Simulation summary

Crystal, Case, Method, Remark, Result
vacuum-separated ZrO2 (001) slab containing 6 cation planes and constructed from the non-centrosymmetric orthorhombic structure (space group Pca2_1), "polar axis c, 1×2 cell, with 2 × (OH⁻ added on the positive face and H⁺ added on the negative face), doped with 2 La for Zr and 1 O vacancy per 53 Å² cell, dopants in the middle layers", r²SCAN+rVV10, not checked against measurements; the doped film is only metastable; includes a rearrangement of a face, solution energy (taking up hexagonal La2O3 and giving off monoclinic ZrO2) 0.126 eV per La
vacuum-separated HfO2 (111) slab containing 6 cation planes and constructed from the non-centrosymmetric orthorhombic structure (space group Pca2_1), "polar axis c, with 1 × (OH⁻ added on the positive face and H⁺ added on the negative face), doped with 2 La for Hf and 1 O vacancy per 45 Å² cell, dopants in the outermost cation layer at the polarization's negative face", r²SCAN on r²SCAN+rVV10 geometries, not checked against measurements; includes a lasting rearrangement of the host, solution energy (taking up hexagonal La2O3 and giving off monoclinic HfO2) -0.637 eV per La